First-principles data

With GGA-PBEsol, we obtain for triclinic Li2SOH2 in P1, triclinic (P1 ordering, 58% unlike pairs) a hole effective mass (harmonic mean over directions) of 1.003 mₑ and a ΔE relative to the Pmn21 configuration of 19.03 meV atom⁻¹.

With r²SCAN, we obtain for monoclinic CaSe2 in C2/c, monoclinic (remark: doubtful) a hole effective mass (harmonic mean over directions) of 0.966 mₑ.

With r²SCAN, we obtain for Cd4Mg6TeS3Se6 in Pm a hole effective mass (harmonic mean over directions) of 0.628 mₑ.

With r²SCAN+D3(BJ), we obtain for C5H10N2O7P2 in P-1 (at 2 GPa) a hole effective mass (harmonic mean over directions) of 3.284 mₑ.